| compound | theory | result | measured |
|---|---|---|---|
| half-Heusler LiCdP | LDA | formation energy -0.5 eV/atom | - |
| rock-salt AgCl | revPBE | elastic modulus C33 36.7 GPa; elastic modulus C44 6.9 GPa; elastic modulus C66 6.9 GPa | C44 6.25 GPa (single crystal, 293 K, ultrasonic) |